According to DFT-r2SCAN, Na2Mn(SO4)F2 (space group P-1) has a maximum local magnetic moment of 4.17 Bohr magnetons, a volume magnetization μ$_{0M}$ of 0.00 T and an energy advantage of parallel spin alignment over the best alternative arrangement of -10 meV per magnetic atom.
According to r2SCAN+rVV10, monoclinic Sb$_{2}$AsSe$_{2}$ (space group C2/m, #12) has a ρ$_{calc}$ of 5.85 g cm⁻³, an energy above the convex hull of competing phases of 38 meV per atom and a cohesive energy E$_{c}$ of 2.97 eV per atom.